When CdZnSe2 [P-4m2, tetragonal] is calculated with r²SCAN, the ion-clamped dielectric constant (r²SCAN) is 7.33.